Simulation summary

| Formula | Case | Functional | Remark | Result |
|---|---|---|---|---|
| amorphous ternary oxide containing indium and gallium in a mole ratio of 3 to 1 | O atom (bonded to 4 In; 2.37 Å from the defect) at an O vacancy holding two H (charge +2; as one H on metal and a hydroxyl; the missing O was bonded to 2 In and 2 Ga; nearest metals Ga at 2.0 Å, In at 2.2 Å, Ga at 2.2 Å, In at 2.7 Å and Ga at 3.4 Å) | r2SCAN meta-GGA | such values missed their lab check; a learned potential made the glass | ¹⁷O C_Q 1.82 MHz; η (EFG) 0.76 |
| a-InGaZnO (In:Ga:Zn = 4:1:1) | O atom (bonded to 3 In and 1 Zn; 3.67 Å from the defect) at an O vacancy holding one H (charge -1; as H on metal; the missing O was bonded to 1 In and 2 Ga; nearest metals Zn at 1.7 Å, In at 1.8 Å, In at 2.3 Å, In at 2.4 Å and Ga at 3.5 Å) | HSE06 on r²SCAN geometries | such values missed their lab check; a learned potential made the glass; metals trap two of the electrons, and in HSE06 such forms are almost never as stable as charge +1 | ¹⁷O C_Q 2.23 MHz |
| low-density amorphous InGaZnO4 (5.24 g/cm³) | O atom (bonded to 1 In and 2 Zn; 3.76 Å from the defect) at an O vacancy (charge +2; the missing O was bonded to 1 In, 1 Ga and 1 Zn; nearest metals In at 2.6 Å, Zn at 2.9 Å and Zn at 3.4 Å) | HSE06 on r²SCAN geometries | such values missed their lab check; a learned potential made the glass; includes a lasting rearrangement of the glass | ¹⁷O C_Q 5.61 MHz |
| a-InGaZnO (In:Ga:Zn = 4:2:3) | O atom (bonded to 3 In and 1 Ga at 1.84 to 2.56 Å), defect-free, quenched sample 2 | LAK on r²SCAN geometries | such values missed their lab check; a learned potential made the glass | ¹⁷O C_Q -3.62 MHz |